Calculated properties

1. V4Al5 [Fmmm], (001) surface: r²SCAN surface energy 1.33 J/m2
2. Mn15Ni16Bi(110) slab [No. 225]: r²SCAN surface energy 1.75 J/m2
3. MnCoGa [I4mm], (001) surface: r²SCAN surface energy 1.53 J/m2
4. TaRu2Pt(110) slab [No. 123]: r²SCAN surface energy 2.95 J/m2
5. Cr4Re(100) slab [No. 87]: r²SCAN surface energy 2.88 J/m2
6. La5RuTe4(100) slab [No. 87]: r²SCAN surface energy 0.57 J/m2
7. Ti4TaAl3 [I4/mcm], (100) surface: r²SCAN surface energy 2.12 J/m2
8. Ho3AlN(310) slab [No. 221]: r²SCAN surface energy 1.52 J/m2
9. Ti6ZnSn(10-10) slab [No. 187]: r²SCAN surface energy 1.71 J/m2
10. MoN [P63/mmc], (10-10) surface: r²SCAN surface energy 2.22 J/m2
11. YNiCuSi2 [I-4m2], (103) surface, no spin: r²SCAN surface energy 1.51 J/m2
12. NbV5C3(001) slab [No. 12]: r2SCAN+rVV10 surface energy 3.04 J/m2
13. Ti3VAl2N2(10-10) slab [No. 156]: r²SCAN surface energy 1.85 J/m2
14. BaAg2In2 [Pnma], (011) surface: r²SCAN surface energy 0.74 J/m2
15. Ba2YGaTe5(112) slab [No. 36]: r2SCAN+rVV10 surface energy 0.58 J/m2
16. CaZn7O8(10-10) slab [No. 156]: r²SCAN surface energy 0.94 J/m2